Calculated properties

When an O vacancy near the polar 4H-SiC/SiO2 interfaces (model 3) (2.3 Å into the amorphous SiO2 from interface 2, the C face, (000-1), of 4H-SiC against SiO2, at a site bonded to 2 Si) is calculated with HISS (remark: one site in one model; shallow levels aren't counted), the stable charge across the gap of 4H-SiC is 0.00 e. We ran HSE06 on a near-interface V_O(F)_2 defect in the Al2O3/4H-SiC(0001) stack (0.8 Å into the amorphous Al2O3 from interface 1, the Si face, (0001), of 4H-SiC against Al2O3) (remark: one site in one model; shallow levels aren't counted; includes a wider rearrangement of the stack) and found that its stable charge across the gap of 4H-SiC is 0.00 e.